Calculated properties

| Crystal | Functional | Remark | Result |
|---|---|---|---|
| AgInS<sub>2</sub>(101) (I-42d) grown on CdSe(110) (F-43m), fit 2 | r2SCAN+rVV10 | - | work of separation 0.746 J/m2; minimum distance across the interface d<sub>min</sub> 2.52 Å; interface dipole potential step ΔV 0.249 eV |
| BiOI(001) (P4/nmm) grown on NdSF(001) (P4/nmm) | r2SCAN+rVV10 | - | work of separation 0.432 J/m2; minimum distance across the interface d<sub>min</sub> 3.64 Å; interface dipole potential step ΔV -0.892 eV |
| MgS(100) (Fm-3m) grown on CuCl(110) (F-43m) | r2SCAN+rVV10 | - | work of separation 0.568 J/m2; minimum distance across the interface d<sub>min</sub> 2.22 Å; interface dipole potential step ΔV -0.787 eV |
| Cu(111) (Fm-3m) grown on SrS(100) (Fm-3m) | r2SCAN+rVV10 | this method failed a lab check: work of separation | work of separation 0.928 J/m2 |
| PbS(110) (Fm-3m) grown on SrBiO<sub>3</sub>(010) (P2<sub>1</sub>/c) | r2SCAN+rVV10 | - | work of separation 0.964 J/m2; minimum distance across the interface d<sub>min</sub> 1.67 Å; interface dipole potential step ΔV 0.531 eV |
| P63/mmc C(0001) on Pm-3m ScAl3(111) | r2SCAN+rVV10 | - | work of separation 0.339 J/m2; minimum distance across the interface d<sub>min</sub> 3.63 Å; work function difference (C minus ScAl<sub>3</sub>) 0.0861 eV |
| Be(0001) (P6<sub>3</sub>/mmc) grown on Cu<sub>2</sub>HgSiTe<sub>4</sub>(001) (I-42m) | r2SCAN+rVV10 | this method failed a lab check: work of separation | work of separation 0.736 J/m2 |
| NiAl(110) on Ti-ended Ti3SiC2(0001) (312 MAX structure) | r2SCAN+rVV10 | - | work of separation 4.10 J/m2; metal–substrate work of adhesion W<sub>a</sub> (not exceeding 2σ_metal) 4.00 J/m2; contact angle 0 deg; separation between the metal and substrate slabs 2.30 Å |